r2SCAN+rVV10 run on a shorted capacitor of polar (Pca21) ZrO2 (111) between Ru(0001) electrodes, 6 cation planes thick, hcp Ru strained to fit the film, abrupt single-domain model, polarization counted from cubic fluorite, with 1/2 O removed for each outermost cation at its top interface (remark: not checked against measurements) finished: polarisation-induced change in mean electron barrier Δφn (both interfaces, up state minus down state) = -0.14 eV, energy difference between polarization states (up minus down) = -0.11 J/m2, top-electrode voltage at which both polarization states are equally stable (to first order) = 0.16 V
LDA on r2SCAN+rVV10 geometries run on a shorted capacitor of polar (Pca21) HfO2 (001) between W(110) electrodes, 8 cation planes thick, bcc W strained to fit the film, abrupt single-domain model, polarization counted from cubic fluorite, with 1/2 N added for each outermost cation at its top interface (remark: not checked against measurements) finished: polarisation-induced change in mean electron barrier Δφn (both interfaces, up state minus down state) = -0.24 eV, energy difference between polarization states (up minus down) = 0.04 J/m2
RPBE on r2SCAN+rVV10 geometries run on short-circuited Ru(0001)/HfO₂(111)/Ru(0001) capacitor with a polar Pca2_1 film, 6 cation planes thick, hcp Ru strained to fit the film, abrupt single-domain model, polarization counted from cubic fluorite, with 1/2 O removed for each outermost cation at its top interface (remark: not checked against measurements) finished: polarisation-induced change in mean electron barrier Δφn (both interfaces, up state minus down state) = -0.18 eV, energy difference between polarization states (up minus down) = -0.17 J/m2
TASK on r2SCAN+rVV10 geometries run on shorted capacitor with a tetragonal PbTiO₃ (001) ferroelectric layer (P4mm) on SrRuO₃(001) with SrO termination and under Pd(001), 17 cation planes thick, ending in TiO2, cubic perovskite SrRuO3 and fcc Pd strained to fit the film, abrupt single-domain model (remark: not checked against measurements; sensitive to spin; a band edge is near the Fermi level in r2SCAN+rVV10, so carriers may spill into the film; carriers spilled into the film in r2SCAN+rVV10, so barriers and fields reflect a pinned band edge, not the interface) finished: polarisation-induced change in mean electron barrier Δφn (both interfaces, up state minus down state) = 0.50 eV
LDA on r2SCAN+rVV10 geometries run on short-circuited W(110)/ZrO₂(001)/W(110) capacitor with a polar Pca2_1 film, 8 cation planes thick, bcc W strained to fit the film, abrupt single-domain model, polarization counted from cubic fluorite, with 1/2 O added for each outermost cation at its top interface (remark: not checked against measurements) finished: polarisation-induced change in mean electron barrier Δφn (both interfaces, up state minus down state) = -0.28 eV, energy difference between polarization states (up minus down) = -0.08 J/m2
r2SCAN+rVV10 run on a shorted capacitor of polar (Pca21) Hf0.5Zr0.5O2 (001) between Ta-ended TaN(111) electrodes, 8 cation planes thick, ordered alloy, rock-salt TaN strained to fit the film, abrupt single-domain model, polarization counted from cubic fluorite, with 1 O removed for each outermost cation at its top interface (remark: not checked against measurements; an electrode reconstructed) finished: polarisation-induced change in mean electron barrier Δφn (both interfaces, up state minus down state) = -0.97 eV, energy difference between polarization states (up minus down) = 0.10 J/m2, top-electrode voltage at which both polarization states are equally stable (to first order) = -0.09 V
r2SCAN+rVV10 run on wurtzite-structured Al₀.₆₇Sc₀.₃₃N(0001) thin film with ruthenium (0001) top and bottom electrodes shorted together, 8 cation planes thick, ordered alloy with zigzag chains of the rarer cation, hcp Ru strained to fit the film, abrupt single-domain model, with 2/3 N added for each outermost cation at its top interface (remark: not checked against measurements) finished: polarisation-induced change in mean electron barrier Δφn (both interfaces, up state minus down state) = -0.25 eV, energy difference between polarization states (up minus down) = -2.04 J/m2, top-electrode voltage at which both polarization states are equally stable (to first order) = 0.97 V
TASK on r2SCAN+rVV10 geometries run on a shorted capacitor of wurtzite Al0.67Sc0.33N (0001) between W(110) electrodes, 8 cation planes thick, ordered alloy with zigzag chains of the rarer cation, bcc W strained to fit the film, abrupt single-domain model, with 1/3 N added for each outermost cation at its top interface (remark: not checked against measurements) finished: polarisation-induced change in mean electron barrier Δφn (both interfaces, up state minus down state) = -0.12 eV
TASK on r2SCAN+rVV10 geometries run on wurtzite AlN(0001) film sandwiched between two Pt(111) electrodes under short-circuit boundary conditions, 8 cation planes thick, fcc Pt strained to fit the film, abrupt single-domain model, with 1 N removed and 1 O added for each outermost cation at its top interface (remark: not checked against measurements; an electrode reconstructed) finished: polarisation-induced change in mean electron barrier Δφn (both interfaces, up state minus down state) = -1.22 eV
TASK on r2SCAN+rVV10 geometries run on a shorted capacitor of polar (Pca21) HfO2 (001) between Ti-ended TiN(111) electrodes, 8 cation planes thick, rock-salt TiN strained to fit the film, abrupt single-domain model, polarization counted from cubic fluorite, with 1/2 O removed and 1/2 N added for each outermost cation at its top interface (remark: not checked against measurements; a band edge is near the Fermi level in r2SCAN+rVV10, so carriers may spill into the film; electrons in the film probably pin an interface's barrier) finished: polarisation-induced change in mean electron barrier Δφn (both interfaces, up state minus down state) = -0.97 eV
r2SCAN+rVV10 run on a shorted capacitor of polar (Pca21) Hf0.5Zr0.5O2 (111) between Ir(111) electrodes, 6 cation planes thick, ordered alloy, fcc Ir strained to fit the film, abrupt single-domain model, polarization counted from cubic fluorite, with 1/2 O added for each outermost cation at its top interface (remark: not checked against measurements) finished: polarisation-induced change in mean electron barrier Δφn (both interfaces, up state minus down state) = -0.19 eV, energy difference between polarization states (up minus down) = -0.62 J/m2, top-electrode voltage at which both polarization states are equally stable (to first order) = 0.99 V
TASK on r2SCAN+rVV10 geometries run on short-circuited TiN(111)/AlN(0001)/TiN(111) capacitor with a wurtzite film and Ti-terminated electrodes, 8 cation planes thick, rock-salt TiN strained to fit the film, abrupt single-domain model, with 1/3 N removed for each outermost cation at its top interface (remark: not checked against measurements; sensitive to spin) finished: polarisation-induced change in mean electron barrier Δφn (both interfaces, up state minus down state) = 0.13 eV